DFT results

Calculations on the (11-20) facet of LaYO3 (lanthanum yttrium oxide) in P3m1 (d_slab = 7.6 Å) with HSE06@PBE yield an ionization potential (IP) of 5.3 eV. With HSE06, we obtain for a neutral vacant W site in a sheet of WS2 (tungsten disulfide) (supercell size: 36 atoms) an ionization potential (IP) of 6.0 eV. With PBEsol, we obtain for the (11-20) surface of BAlN2 in P3m1 (7.1 Å film) an ionization potential (IP) of 5.0 eV. With PBEsol, we obtain for the (11-20) facet of ordered CdSe0.5Te0.5 in P3m1 (d_slab = 6.7 Å) an ionization potential (IP) of 5.6 eV. Calculations on a freestanding sheet of HfS3 (hafnium trisulfide) with r2SCAN yield an ionization potential (IP) of 6.2 eV. With PBEsol, we obtain for the (10-10) facet of wurtzite indium nitride (d_slab = 9.3 Å) an ionization potential (IP) of 5.3 eV. With r2SCAN, we obtain for the (0 1 0) facet of TaNbAsP in Pc (d_slab = 14.3 Å) an ionization potential (IP) of 4.2 eV. Calculations on the (1 0 0) facet of TiSiO4 (titanium orthosilicate) in C2/m (d_slab = 8.9 Å) with PBE yield an ionization potential (IP) of 5.8 eV. With PBE, we obtain for the (010) surface of AgCuS in Cmcm (13.7 Å film) an ionization potential (IP) of 4.8 eV. Calculations on the (100) surface of In4GaPAs4 in I-4m2 (4.2 Å film) with HSE06 yield an ionization potential (IP) of 5.5 eV. With HSE06@PBE, we obtain for the (0 0 1) facet of NaCl-type barium oxide (d_slab = 8.4 Å) an ionization potential (IP) of 4.2 eV. Experiment gives BaO (Fm-3m) an ionisation energy of 5 eV (photoemission threshold). Calculations on the (11-20) facet of Mg2Zn2S3Se in P3m1 (d_slab = 3.9 Å) with r2SCAN yield an ionization potential (IP) of 6.5 eV. With r2SCANh, we obtain for the (0 1 0) facet of TlVO3 (thallium metavanadate) in Pbcm (d_slab = 5.5 Å) an ionization potential (IP) of 8.0 eV. Calculations on a freestanding sheet of Mg2Fe2Cl2I5Br with r2SCAN yield an ionization potential (IP) of 5.5 eV. Calculations on the (10-10) facet of SiC (silicon carbide) in P63/mmc (d_slab = 5.0 Å) with PBE yield an ionization potential (IP) of 5.8 eV. Measurements on SiC (cubic, F-43m) find an ionisation energy of 7 eV (photoemission threshold). With HSE06@PBE, we obtain for the (11-20) facet of B2NP in P3m1 (d_slab = 7.2 Å) an ionization potential (IP) of 5.2 eV. With r2SCAN0, we obtain for the (100) surface of ZrO2 in Pca21 (10.5 Å film) an ionization potential (IP) of 9.0 eV. Calculations on the (11-20) facet of CaPbS2 in R-3m (d_slab = 6.1 Å) with PBEsol yield an ionization potential (IP) of 3.9 eV. Calculations on the (0 0 1) facet of BiGaO3 in C2/m (d_slab = 20.7 Å) with HSE06@PBE yield an ionization potential (IP) of 5.9 eV. With HSE06, we obtain for the (0001) facet of Sc2O3 (scandium oxide) in R-3c (d_slab = 9.6 Å) an ionization potential (IP) of 9.1 eV. Calculations on the (0 1 0) facet of ordered Mg0.25Cd0.75O in Amm2 (d_slab = 13.0 Å) with PBEsol (remark: doubtful: the cells may differ in a second way, such as a distortion that only some of them made, so their differences needn't come from the stated change) yield an ionization potential (IP) of 5.6 eV. Calculations on the (0001) facet of corundum-type gallium oxide (d_slab = 4.5 Å) with HSE06@PBE yield an ionization potential (IP) of 7.3 eV. With PW91, we obtain for an Al atom occupying a B lattice site in a sheet of BSb (boron antimonide) (1/16 substitution) (remark: doubtful) an ionization potential (IP) of 4.7 eV. With r2SCAN+rVV10, we obtain for the (010) surface of Ga3AlN3P in Cm (5.0 Å film) an ionization potential (IP) of 5.5 eV. With r2SCAN+D3(BJ), we obtain for a sheet of TiSn2S3Se3 in R3 (3 layers) (remark: doubtful) an ionization potential (IP) of 6.4 eV. Calculations on the (11-20) facet of CuPt-ordered InP0.5As0.5 (d_slab = 6.3 Å) with PBEsol yield an ionization potential (IP) of 5.1 eV. Calculations on the (0 0 1) facet of α-cristobalite silica in P41212 (d_slab = 8.8 Å) with r2SCAN yield an ionization potential (IP) of 8.4 eV. Experiment gives SiO2 (amorphous) an ionisation energy of 9.4 eV. Calculations on the (1 0 0) facet of ordered Ga0.2Al0.8Sb in Imm2 (d_slab = 4.4 Å) with PBE yield an ionization potential (IP) of 4.9 eV. Calculations on the (010) surface of YIn2N3 in Immm (4.8 Å film) with rev-vdW-DF2 yield an ionization potential (IP) of 4.3 eV. With PBEsol, we obtain for the (010) surface of CsBaI3 in Pnma (10.5 Å film) an ionization potential (IP) of 5.8 eV. Calculations on a sheet of MgAu2SiS4 in Pmn21 (1 layer) with optB86b-vdW yield an ionization potential (IP) of 5.4 eV. With PBE+D3(BJ), we obtain for the (11-20) facet of SiC3 in R3m (d_slab = 4.2 Å) an ionization potential (IP) of 4.5 eV.